First-principles data

[PBEsol ΔSCF on HSE06 geometries] Si4O5N2 on Si(001), Si atom (bonded to 3 O at 1.59 to 1.63 Å and 1 N at 1.72 Å; 3.0 Å from the defect's centre; 0.9 Å into the amorphous Si4O5N2 from the interface) at an N vacancy (charge 0; spin moment 1 μB; 3.0 Å into the amorphous Si4O5N2 from the interface) in a stack (remark: atoms' shifts narrowly missed their lab check; one small model of the interface; atoms move off their sites; the frozen core made Si's shifts 12% too large in test molecules): initial-state part of the Si 2p shift (relative to the same atom without the defect) = 0.40 eV, final-state (screening) part of the Si 2p shift (relative to the same atom without the defect) = -0.05 eV
[PBEsol ΔSCF on HSE06 geometries] coherent epitaxial Si0.5Ge0.5 film on Si(001), Si atom (bonded to 2 Si at 2.33 to 2.36 Å and 2 Ge at 2.39 to 2.43 Å; 3.9 Å from the defect's centre; 4.9 Å into the Si0.5Ge0.5 from the interface) at a Si vacancy (charge -1; spin moment 1 μB; 7.7 Å into the Si0.5Ge0.5 from the interface) in a stack (remark: atoms' shifts narrowly missed their lab check; one small model of the interface; the frozen core made Si's shifts 12% too large in test molecules): initial-state part of the Si 2p shift (relative to the mean line inside the Si0.5Ge0.5 without the defect) = -0.26 eV, final-state (screening) part of the Si 2p shift (relative to the mean line inside the Si0.5Ge0.5 without the defect) = -0.09 eV